Relaxed structures from a DFT study of these cases:
- an O vacancy with added N near the interface of monoclinic HfO2(001) on amorphous SiO2
- an O vacancy near the interface of monoclinic HfO2(001) on amorphous SiO2

They can include metastable forms and reference structures, such as a clean host or a free molecule. Learned potentials proposed many of the starting structures, and made any amorphous part.

A periodic cell (Hf50NO177Si39, charge +4, net moment 1 μB), relaxed in HSE06:
267
Lattice="11.4649 0 0 0.1224 11.5557 0 0 0 26.6217" pbc="T T T"
N 6.363 6.261 -0.001
O 10.614 1.842 0.073
O 6.633 5.162 0.076
O 3.537 11.377 0.123
O 0.579 4.114 0.185
O 2.934 8.689 0.156
O 1.346 6.787 0.268
O 9.669 5.314 0.522
O 0.63 9.346 0.493
O 2.815 2.311 0.573
Hf 5.722 11.297 0.583
O 7.602 11.554 0.786
Hf 10.067 9.05 0.926
Hf 9.168 0.757 1.337
Hf 0.792 2.249 1.277
Hf 3.182 6.815 1.271
O 8.239 2.555 1.478
Hf 4.571 3.092 1.561
Hf 0.109 5.63 1.593
Hf 2.395 10.159 1.582
Hf 6.965 8.017 1.656
O 5.744 9.566 1.742
O 1.206 0.34 1.805
O 3.703 4.926 1.86
Hf 8.498 4.373 2.047
O 10.644 7.411 2.068
O 10.125 10.666 2.407
O 5.403 1.417 2.487
O 7.763 6.229 2.531
O 0.841 3.822 2.63
O 6.346 3.986 2.63
O 3.168 8.38 2.613
O 10.789 1.754 2.706
O 8.536 8.697 2.675
O 1.712 6.266 2.793
O 3.861 10.897 2.83
O 10.199 5.095 3.078
O 5.587 7.363 3.061
O 3.424 2.786 3.221
O 8.203 0.633 3.318
O 1.2 9.753 3.277
Hf 6.991 2.185 3.668
Hf 4.802 9.285 3.733
Hf 0.286 11.545 3.676
Hf 2.567 4.593 3.801
Hf 9.457 7.06 3.777
O 8.737 3.341 3.987
Hf 3.904 0.968 4.135
Hf 8.629 10.351 4.119
Hf 10.87 3.292 4.205
Hf 6.233 5.657 4.154
Hf 1.703 7.974 4.217
O 1.876 0.762 4.448
O 6.616 9.931 4.382
O 4.296 5.262 4.528
O 11.206 7.48 4.617
O 5.816 1.282 5.072
O 1.276 3.63 5.146
O 8.164 5.96 5.089
O 3.608 8.246 5.147
O 10.507 10.576 5.06
O 11.078 1.512 5.304
O 6.582 3.748 5.303
O 8.933 8.416 5.328
O 4.36 10.697 5.344
O 2.045 6.067 5.393
O 3.548 2.051 5.908
O 10.417 4.378 5.877
O 5.895 6.695 5.89
O 1.313 8.985 5.933
O 8.215 11.271 5.901
Hf 1.549 1.723 6.348
Hf 8.406 4.12 6.345
Hf 6.228 10.942 6.333
Hf 3.885 6.349 6.41
Hf 10.8 8.622 6.405
Hf 9.844 0.419 6.745
Hf 5.281 2.755 6.764
Hf 7.638 7.364 6.811
Hf 3.076 9.65 6.801
Hf 0.72 5.064 6.85
O 8.859 2.239 6.966
O 6.675 9.125 7.089
O 2.115 11.442 7.052
O 4.383 4.561 7.163
O 11.288 6.861 7.249
O 6.149 1.024 7.652
O 1.605 3.336 7.724
O 8.511 5.643 7.721
O 10.828 10.264 7.656
O 3.958 7.938 7.761
O 0.044 1.273 7.919
O 4.741 10.497 7.933
O 6.971 3.623 7.955
O 2.397 5.888 8.021
O 9.297 8.182 7.997
O 8.779 0.098 8.489
O 4.24 2.434 8.528
O 1.967 9.295 8.512
O 11.093 4.696 8.58
O 6.597 7.014 8.611
Hf 7.852 1.878 8.899
Hf 1.047 11.111 8.912
Hf 3.291 4.21 9.015
Hf 5.621 8.803 8.977
Hf 10.188 6.519 9.103
Hf 4.646 0.595 9.324
Hf 0.116 2.89 9.405
Hf 9.336 9.82 9.401
Hf 7.042 5.208 9.477
Hf 2.448 7.546 9.508
O 2.652 0.275 9.661
O 7.344 9.534 9.713
O 9.581 2.462 9.796
O 5.051 4.877 9.876
O 0.489 7.064 9.939
O 6.551 0.867 10.238
O 11.227 10.146 10.208
O 1.99 3.196 10.313
O 8.93 5.371 10.349
O 4.403 7.747 10.383
O 0.414 1.008 10.545
O 7.295 3.298 10.512
O 5.096 10.243 10.516
O 2.807 5.622 10.639
O 9.66 7.946 10.676
O 4.271 1.628 11.062
O 2.082 8.812 11.112
O 8.932 10.962 11.114
O 11.207 3.861 11.229
O 6.68 6.117 11.477
Hf 2.268 1.222 11.565
Hf 9.174 3.617 11.589
Hf 7.019 10.481 11.619
Hf 4.669 5.91 11.671
Hf 11.539 8.242 11.737
Hf 6.083 2.209 11.814
Hf 3.834 9.467 11.932
Hf 10.718 11.533 11.863
Hf 1.515 4.597 12.062
O 2.973 11.131 12.308
Hf 8.34 7.041 12.441
O 7.468 8.774 12.354
O 4.97 3.872 12.494
O 1.421 6.863 12.601
O 10.947 9.819 12.703
O 9.594 1.67 12.765
O 7.178 0.682 12.864
O 2.512 2.898 12.863
O 7.578 3.076 13.025
O 9.281 4.962 13.049
O 3.983 7.665 12.973
O 10.417 7.07 13.141
O 5.416 10.534 13.081
O 0.663 0.644 13.15
O 3.233 5.373 13.282
O 4.753 1.617 13.589
Si 3.966 3.126 13.577
O 0.387 4.755 13.623
Si 2.685 6.875 13.612
Si 8.216 1.715 13.65
Si 10.52 5.585 13.92
Si 5.011 0.073 14.257
O 1.586 9.834 14.256
O 7.971 6.928 14.366
Si 0.809 11.29 14.492
O 3.895 3.541 15.082
O 2.314 7.428 15.072
O 10.764 11.005 15.052
O 3.889 11.072 15.066
O 8.184 1.691 15.26
O 6.124 0.277 15.382
O 10.354 5.42 15.502
Si 1.607 8.817 15.54
O 8.961 9.055 15.521
O 1.496 0.428 15.723
Si 8.153 7.66 15.791
O 11.527 8.627 15.922
Si 10.335 9.738 15.995
Si 6.883 1.403 16.251
Si 2.886 11.152 16.32
O 6.003 2.761 16.442
O 6.709 7.941 16.415
Si 4.615 3.611 16.523
O 2.429 9.627 16.682
O 4.781 5.186 16.816
O 8.905 6.822 16.976
Si 10.172 5.827 17.055
O 3.545 2.992 17.544
O 10.206 10.255 17.495
O 3.431 0.348 17.564
O 11.478 6.605 17.598
O 4.505 7.747 17.626
O 7.208 0.779 17.698
Si 6.007 8.357 17.794
Si 4.106 6.195 17.9
O 6.249 9.938 17.933
O 2.517 6.033 17.97
O 9.998 4.578 18.104
Si 3.094 1.708 18.39
O 1.52 1.696 18.698
Si 1.132 6.346 18.723
Si 7.033 11.101 18.738
Si 10.057 10.541 19.061
O 6.558 7.692 19.183
O 4.757 5.751 19.313
O 10.769 0.313 19.407
O 8.468 10.673 19.37
Si 10.696 4.295 19.566
O 0.635 5.099 19.623
O 3.988 1.743 19.72
O 1.303 7.642 19.66
Si 0.385 1.424 19.818
O 10.736 9.345 19.929
O 6.015 11.466 19.934
O 10.992 2.771 19.956
Si 6.015 6.438 20.032
O 7.214 5.38 20.215
Si 0.713 8.871 20.486
O 1.821 10.065 20.459
Si 4.819 0.803 20.72
O 9.722 4.812 20.751
O 1.173 0.958 21.185
Si 8.275 5.005 21.363
O 5.447 6.82 21.526
Si 2.204 11.209 21.546
O 3.801 11.52 21.549
O 5.747 1.728 21.665
O 7.699 3.653 22.106
O 0.542 8.457 22.064
O 5.128 4.204 22.16
Si 6.231 3.039 22.421
O 8.363 6.28 22.405
Si 5.107 5.741 22.661
O 1.747 10.602 23.018
Si 0.8 9.326 23.381
O 3.757 5.968 23.496
Si 7.594 6.684 23.75
O 6.231 5.847 23.832
O 6.187 2.585 24.01
O 10.856 9.798 24.028
O 7.255 8.231 24.08
O 10.264 0.751 24.311
O 0.111 3.021 24.457
O 8.358 10.504 24.486
O 1.426 8.403 24.586
O 3.708 1.605 24.73
O 10.991 5.519 24.837
Si 9.896 10.826 24.767
O 2.084 4.763 24.853
Si 3.585 5.313 24.954
O 8.43 6.131 25.02
Si 5.021 2.526 25.079
Si 11.253 1.637 25.178
Si 0.592 4.381 25.178
Si 7.361 9.424 25.16
O 4.497 4.024 25.433
O 6.009 10.176 25.611
O 1.244 1.022 25.672
Si 9.839 6.2 25.725
Si 2.837 1.137 26.002
O 3.948 6.351 26.131
O 10.326 7.678 26.085
Si 1.461 8.294 26.166
O 10.004 10.807 26.409
O 5.441 1.937 26.562
O 7.962 8.754 26.618

A periodic cell (Hf50NO177Si39, charge +4, net moment 1 μB), relaxed in HSE06:
267
Lattice="11.4649 0 0 0.1224 11.5557 0 0 0 26.6217" pbc="T T T"
O 10.629 1.852 0.093
O 3.56 11.398 0.13
O 0.554 4.125 0.199
O 3.018 8.687 0.218
O 1.428 6.767 0.313
O 9.679 5.385 0.365
O 0.687 9.316 0.529
O 2.799 2.322 0.566
Hf 5.749 11.352 0.584
O 7.507 0.149 0.662
Hf 10.121 9.044 0.935
Hf 0.792 2.269 1.314
Hf 9.198 0.747 1.358
Hf 3.397 6.837 1.422
Hf 4.552 3.078 1.558
Hf 0.177 5.647 1.594
Hf 6.944 8.063 1.598
Hf 2.39 10.176 1.597
O 8.365 2.618 1.688
Hf 8.444 4.535 1.732
O 1.211 0.36 1.817
O 5.819 9.659 1.803
O 3.641 4.871 1.87
O 10.627 7.359 2.056
O 10.129 10.66 2.402
O 5.399 1.417 2.47
O 7.708 6.281 2.529
O 6.363 3.997 2.558
O 5.337 7.204 2.638
O 10.803 1.74 2.737
O 0.814 3.862 2.654
O 3.11 8.46 2.671
O 8.535 8.683 2.658
O 1.751 6.285 2.825
O 3.858 10.915 2.85
O 10.033 4.979 2.95
O 3.399 2.771 3.221
O 8.136 0.558 3.257
O 1.157 9.763 3.286
Hf 7.065 2.22 3.646
Hf 4.768 9.322 3.741
Hf 0.295 11.554 3.707
Hf 2.542 4.576 3.824
Hf 9.421 7.026 3.776
Hf 3.929 0.992 4.139
Hf 6.215 5.606 4.11
Hf 8.621 10.326 4.115
Hf 10.815 3.278 4.235
Hf 1.677 7.987 4.226
O 8.771 3.096 4.387
O 6.614 9.835 4.405
O 1.892 0.748 4.466
O 4.276 5.279 4.504
O 11.182 7.444 4.605
O 5.847 1.306 5.053
O 8.146 5.923 5.053
O 3.596 8.257 5.145
O 10.49 10.565 5.06
O 1.258 3.61 5.161
O 11.093 1.494 5.333
O 6.52 3.814 5.263
O 8.922 8.387 5.318
O 4.375 10.7 5.341
O 2.043 6.063 5.413
O 5.88 6.78 5.761
O 3.554 2.061 5.905
O 10.427 4.45 5.867
O 1.294 8.985 5.941
O 8.208 11.285 5.878
Hf 8.414 4.065 6.323
Hf 6.236 10.934 6.338
Hf 1.551 1.719 6.357
Hf 3.89 6.357 6.396
Hf 10.782 8.608 6.407
Hf 9.839 0.405 6.759
Hf 5.285 2.757 6.758
Hf 7.619 7.345 6.789
Hf 3.068 9.647 6.808
Hf 0.722 5.063 6.856
O 8.911 2.237 7.066
O 6.697 9.132 7.111
O 2.124 11.439 7.064
O 4.399 4.576 7.153
O 11.298 6.867 7.263
O 6.145 1.016 7.648
O 1.606 3.333 7.731
O 8.498 5.644 7.701
O 3.955 7.937 7.748
O 10.824 10.252 7.656
O 0.048 1.258 7.936
O 6.967 3.602 7.934
O 4.739 10.488 7.932
O 2.404 5.886 8.026
O 9.283 8.172 7.987
O 8.751 0.064 8.485
O 4.235 2.432 8.514
O 1.965 9.287 8.512
O 11.083 4.683 8.578
O 6.548 6.984 8.56
Hf 7.86 1.865 8.911
Hf 1.045 11.102 8.921
Hf 3.288 4.208 9.011
Hf 5.617 8.795 8.974
Hf 10.18 6.509 9.095
Hf 4.641 0.592 9.32
Hf 0.11 2.882 9.412
Hf 9.325 9.8 9.407
Hf 7.04 5.196 9.452
Hf 2.439 7.536 9.507
O 2.651 0.264 9.669
O 7.338 9.492 9.74
O 9.584 2.423 9.836
O 5.052 4.865 9.87
O 0.483 7.053 9.944
O 6.539 0.853 10.242
O 11.216 10.138 10.208
O 1.984 3.193 10.313
O 8.923 5.35 10.329
O 4.395 7.739 10.373
O 7.288 3.291 10.502
O 5.09 10.237 10.515
O 0.417 0.998 10.556
O 2.807 5.616 10.637
O 9.653 7.934 10.672
O 4.263 1.631 11.055
O 2.074 8.812 11.11
O 8.921 10.959 11.111
O 11.202 3.861 11.23
O 6.683 6.127 11.457
Hf 2.265 1.219 11.571
Hf 9.167 3.615 11.59
Hf 7.012 10.475 11.626
Hf 4.671 5.906 11.658
Hf 11.532 8.241 11.737
Hf 6.076 2.204 11.81
Hf 3.824 9.466 11.928
Hf 10.707 11.534 11.864
Hf 1.512 4.596 12.057
O 2.967 11.13 12.319
O 7.479 8.783 12.385
O 4.969 3.872 12.487
Hf 8.329 7.041 12.453
O 1.418 6.864 12.602
O 10.934 9.818 12.702
O 9.586 1.666 12.777
O 7.169 0.682 12.867
O 2.507 2.898 12.865
O 7.571 3.077 13.019
O 3.986 7.661 12.96
O 9.281 4.963 13.051
O 10.408 7.074 13.142
O 5.406 10.535 13.083
O 0.642 0.629 13.165
O 3.235 5.368 13.272
O 4.744 1.62 13.584
Si 3.963 3.133 13.573
O 0.386 4.755 13.619
Si 2.691 6.871 13.603
Si 8.205 1.717 13.653
Si 10.522 5.588 13.917
Si 4.998 0.076 14.256
O 1.58 9.818 14.255
O 7.939 6.908 14.371
Si 0.789 11.267 14.501
O 3.904 3.553 15.078
O 2.337 7.418 15.069
O 10.755 10.959 15.082
O 3.876 11.079 15.066
O 8.166 1.703 15.264
O 6.108 0.285 15.385
O 10.373 5.445 15.502
Si 1.617 8.799 15.537
O 8.969 8.995 15.565
O 1.475 0.412 15.729
Si 8.12 7.619 15.807
O 11.541 8.58 15.918
Si 10.345 9.682 16.021
Si 6.869 1.407 16.257
Si 2.872 11.147 16.32
O 6.68 7.941 16.421
O 5.986 2.763 16.466
Si 4.597 3.614 16.531
O 2.428 9.617 16.68
O 4.745 5.188 16.841
O 8.825 6.732 16.984
Si 10.136 5.798 17.06
O 3.511 2.985 17.53
O 10.242 10.175 17.533
O 3.412 0.34 17.569
O 4.464 7.755 17.613
O 7.208 0.768 17.695
O 11.381 6.629 17.665
Si 5.968 8.356 17.795
O 2.445 6.065 17.931
Si 4.039 6.211 17.893
O 6.227 9.934 17.946
O 10.006 4.506 18.063
Si 3.08 1.703 18.389
O 1.51 1.692 18.717
Si 1.08 6.346 18.738
Si 7.033 11.092 18.737
Si 10.062 10.508 19.085
O 6.497 7.682 19.189
O 4.645 5.782 19.332
O 10.767 0.292 19.407
O 8.467 10.651 19.361
Si 10.677 4.258 19.543
O 0.614 5.068 19.614
O 3.993 1.747 19.706
O 1.274 7.614 19.706
Si 0.376 1.403 19.834
O 6.033 11.48 19.942
O 10.975 2.747 19.984
Si 5.936 6.43 20.029
O 10.729 9.341 20.004
O 7.116 5.339 20.164
Si 0.712 8.853 20.538
O 1.826 10.041 20.484
Si 4.822 0.813 20.712
O 9.661 4.806 20.678
O 1.167 0.934 21.199
Si 8.218 5.019 21.29
O 5.407 6.811 21.539
O 3.81 11.522 21.537
Si 2.217 11.196 21.557
O 5.732 1.75 21.664
O 7.668 3.691 22.094
O 0.579 8.443 22.122
O 5.086 4.209 22.217
O 8.309 6.349 22.263
Si 6.214 3.055 22.427
Si 5.101 5.751 22.7
O 1.799 10.595 23.041
Si 0.858 9.324 23.43
O 3.794 6.008 23.596
Si 7.613 6.743 23.648
O 6.283 5.861 23.816
O 6.201 2.586 24.013
O 7.235 8.272 24.029
O 10.914 9.819 24.057
O 10.268 0.769 24.337
O 0.134 3.042 24.483
O 8.396 10.502 24.484
O 1.497 8.416 24.641
O 3.71 1.641 24.737
O 11.126 5.585 24.786
O 8.553 6.21 24.846
Si 9.93 10.83 24.784
O 2.169 4.721 24.949
Si 3.648 5.331 25.047
Si 5.037 2.535 25.086
Si 7.367 9.441 25.134
Si 11.27 1.65 25.193
Si 0.648 4.396 25.195
O 4.576 4.042 25.494
Si 9.933 6.288 25.596
O 6.028 10.189 25.625
O 1.252 1.003 25.655
Si 2.837 1.144 26
O 10.382 7.75 26.035
O 4.057 6.357 26.224
Si 1.559 8.259 26.223
O 10.035 10.796 26.428
N 6.433 6.292 26.517
O 5.454 1.94 26.563
O 6.791 5.211 26.608
O 7.964 8.743 26.587

A periodic cell (Hf50NO177Si39, charge +3, net moment 2 μB), relaxed in HSE06:
267
Lattice="11.4649 0 0 0.1224 11.5557 0 0 0 26.6217" pbc="T T T"
O 7.993 8.822 0.031
O 10.565 1.865 0.111
O 0.565 4.117 0.144
O 2.872 8.678 0.142
O 3.528 11.402 0.123
O 6.709 5.174 0.226
N 6.336 6.342 0.31
O 1.252 6.782 0.269
O 9.699 5.386 0.351
O 0.601 9.355 0.535
O 2.817 2.336 0.598
Hf 5.712 11.355 0.646
O 7.467 0.182 0.691
Hf 10.034 9.043 0.95
Hf 3.129 6.781 1.204
Hf 0.787 2.238 1.282
Hf 9.168 0.749 1.387
Hf 4.6 3.116 1.584
Hf 8.314 4.547 1.605
Hf 0.058 5.572 1.592
Hf 2.402 10.142 1.574
Hf 6.93 8.003 1.655
O 1.212 0.331 1.8
O 8.335 2.625 1.753
O 5.779 9.61 1.77
O 3.687 4.932 1.857
O 10.573 7.333 2.037
O 10.124 10.648 2.409
O 5.404 1.404 2.466
O 0.816 3.82 2.623
O 7.753 6.225 2.587
O 3.203 8.34 2.59
O 10.809 1.708 2.736
O 6.337 3.985 2.663
O 8.542 8.666 2.691
O 1.671 6.251 2.772
O 3.864 10.892 2.822
O 9.991 4.923 2.924
O 3.44 2.795 3.239
O 5.667 7.428 3.185
O 8.146 0.55 3.281
O 1.22 9.729 3.271
Hf 7.09 2.233 3.687
Hf 4.816 9.283 3.741
Hf 0.316 11.53 3.691
Hf 2.557 4.59 3.793
Hf 9.427 6.998 3.778
Hf 3.945 0.969 4.119
Hf 8.636 10.316 4.126
Hf 10.814 3.264 4.214
Hf 6.25 5.645 4.176
Hf 1.715 7.947 4.195
O 1.907 0.741 4.443
O 6.626 9.931 4.42
O 8.8 3.023 4.472
O 4.287 5.287 4.515
O 11.205 7.442 4.585
O 5.851 1.289 5.061
O 1.273 3.603 5.136
O 8.173 5.919 5.115
O 3.609 8.239 5.147
O 10.521 10.546 5.056
O 11.116 1.475 5.33
O 6.56 3.774 5.328
O 8.938 8.373 5.335
O 4.373 10.695 5.349
O 2.043 6.052 5.388
O 3.569 2.031 5.907
O 10.447 4.444 5.86
O 5.904 6.662 5.935
O 1.318 8.96 5.918
O 8.24 11.276 5.907
Hf 1.57 1.71 6.338
Hf 6.25 10.929 6.33
Hf 8.434 4.042 6.351
Hf 3.894 6.332 6.405
Hf 10.811 8.595 6.388
Hf 9.866 0.397 6.756
Hf 5.297 2.736 6.755
Hf 0.73 5.046 6.834
Hf 7.653 7.327 6.821
Hf 3.085 9.634 6.787
O 8.952 2.23 7.114
O 6.698 9.109 7.102
O 2.123 11.42 7.05
O 4.377 4.536 7.158
O 11.306 6.849 7.254
O 6.17 1.009 7.66
O 1.616 3.324 7.72
O 8.527 5.625 7.75
O 10.844 10.241 7.65
O 3.97 7.926 7.758
O 0.072 1.25 7.94
O 4.752 10.482 7.933
O 6.984 3.589 7.966
O 2.412 5.879 8.023
O 9.313 8.162 8.004
O 8.787 0.058 8.504
O 4.247 2.413 8.527
O 1.974 9.272 8.502
O 11.096 4.669 8.578
O 6.608 6.997 8.63
Hf 7.881 1.852 8.923
Hf 1.063 11.088 8.909
Hf 3.3 4.19 9.004
Hf 5.633 8.786 8.97
Hf 10.195 6.493 9.094
Hf 4.663 0.578 9.316
Hf 0.124 2.869 9.404
Hf 9.344 9.795 9.397
Hf 7.062 5.183 9.465
Hf 2.457 7.528 9.493
O 2.67 0.246 9.666
O 7.355 9.51 9.728
O 9.604 2.411 9.861
O 5.064 4.86 9.87
O 0.499 7.048 9.938
O 11.232 10.123 10.206
O 6.557 0.838 10.255
O 1.994 3.174 10.308
O 8.94 5.352 10.37
O 4.406 7.726 10.381
O 7.309 3.277 10.523
O 5.106 10.222 10.517
O 0.433 0.982 10.551
O 2.815 5.599 10.636
O 9.666 7.92 10.686
O 4.282 1.615 11.061
O 2.089 8.805 11.104
O 8.94 10.939 11.125
O 11.22 3.855 11.236
O 6.689 6.1 11.482
Hf 2.283 1.204 11.557
Hf 9.186 3.602 11.603
Hf 7.029 10.459 11.622
Hf 4.68 5.898 11.656
Hf 11.549 8.23 11.727
Hf 6.093 2.189 11.815
Hf 3.836 9.453 11.922
Hf 10.725 11.521 11.857
Hf 1.524 4.585 12.053
O 2.986 11.119 12.322
Hf 8.356 7.02 12.423
O 7.481 8.752 12.363
O 4.979 3.856 12.493
O 1.433 6.857 12.593
O 10.969 9.811 12.702
O 9.604 1.649 12.789
O 7.184 0.664 12.877
O 2.518 2.885 12.855
O 7.585 3.06 13.035
O 3.991 7.662 12.975
O 9.301 4.942 13.072
O 10.432 7.059 13.143
O 5.423 10.515 13.089
O 0.669 0.637 13.151
O 3.247 5.365 13.278
O 4.756 1.602 13.588
Si 3.97 3.111 13.566
O 0.411 4.752 13.632
Si 2.695 6.866 13.605
Si 8.221 1.698 13.659
Si 10.541 5.578 13.926
Si 5.011 0.059 14.254
O 1.591 9.827 14.26
O 7.982 6.913 14.358
Si 0.81 11.281 14.487
O 3.885 3.519 15.074
O 2.315 7.418 15.067
O 10.765 10.996 15.05
O 3.891 11.069 15.074
O 8.18 1.683 15.272
O 6.118 0.27 15.389
O 10.384 5.43 15.514
Si 1.612 8.808 15.538
O 8.966 9.046 15.524
O 1.489 0.418 15.725
Si 8.152 7.65 15.776
O 11.532 8.624 15.928
Si 10.338 9.732 15.995
Si 6.873 1.401 16.253
Si 2.881 11.145 16.32
O 5.993 2.761 16.443
O 6.705 7.946 16.392
Si 4.601 3.606 16.512
O 2.432 9.617 16.684
O 4.752 5.186 16.79
O 8.888 6.809 16.97
Si 10.168 5.834 17.061
O 3.532 2.991 17.537
O 10.204 10.261 17.493
O 3.41 0.345 17.572
O 11.452 6.631 17.627
O 4.499 7.745 17.605
O 7.191 0.78 17.704
Si 6.004 8.35 17.774
Si 4.087 6.197 17.878
O 6.246 9.93 17.932
O 2.496 6.051 17.962
O 9.998 4.584 18.112
Si 3.081 1.711 18.389
O 1.506 1.716 18.702
Si 1.122 6.366 18.735
Si 7.022 11.098 18.738
Si 10.053 10.556 19.057
O 6.556 7.67 19.154
O 4.742 5.739 19.284
O 10.754 0.337 19.401
O 8.461 10.678 19.367
Si 10.685 4.318 19.583
O 0.629 5.118 19.636
O 3.981 1.749 19.714
O 1.306 7.661 19.67
Si 0.372 1.443 19.824
O 10.739 9.366 19.926
O 5.998 11.459 19.932
O 10.981 2.792 19.975
Si 6.004 6.42 20.005
O 7.195 5.351 20.177
Si 0.714 8.893 20.494
O 1.822 10.087 20.463
Si 4.817 0.817 20.719
O 9.708 4.853 20.757
O 1.162 0.975 21.186
Si 8.248 5.037 21.355
O 5.433 6.818 21.488
O 5.764 1.749 21.634
Si 2.198 11.229 21.556
O 3.795 11.548 21.557
O 7.706 3.68 22.114
O 0.531 8.484 22.067
O 5.144 4.214 22.155
O 8.271 6.347 22.348
Si 6.241 3.048 22.422
Si 5.085 5.757 22.641
O 1.734 10.625 23.023
O 3.692 5.966 23.402
Si 0.774 9.356 23.389
Si 7.544 6.745 23.731
O 6.18 5.913 23.83
O 6.191 2.56 23.995
O 10.824 9.839 24.003
O 7.212 8.283 24.107
O 10.231 0.763 24.343
O 11.412 3.054 24.455
O 8.332 10.533 24.506
O 1.383 8.434 24.594
O 3.703 1.613 24.739
O 2.05 4.613 24.71
O 11.065 5.61 24.748
Si 3.501 5.284 24.85
Si 9.87 10.837 24.795
O 8.479 6.189 24.914
Si 5.01 2.557 25.06
Si 0.554 4.386 25.132
Si 11.191 1.672 25.211
Si 7.342 9.461 25.206
O 4.486 4.06 25.304
Si 9.893 6.313 25.59
O 1.218 1.123 25.704
O 5.995 10.205 25.676
Si 2.831 1.175 26.021
O 3.727 6.328 26.027
O 10.361 7.781 25.999
Si 1.377 8.291 26.176
O 9.998 10.811 26.433
O 5.432 2.02 26.56
